Calculated properties

Calculations on the Σ59 (553)[1-10] symmetric tilt grain boundary in diamond-cubic C with DFT (r2SCAN) yield a largest interstitial site radius, taken to the nearest atomic centre rather than the atom's surface of 1.78 Å.
With DFT (r2SCAN), we obtain for the Σ35 (513)[11-2] symmetric tilt grain boundary in fcc Cu a largest interstitial site radius, taken to the nearest atomic centre rather than the atom's surface of 1.87 Å.
Calculations on the Σ31 (651)[-111] symmetric tilt grain boundary in fcc Al with DFT (r2SCAN) yield a largest interstitial site radius, taken to the nearest atomic centre rather than the atom's surface of 2.13 Å.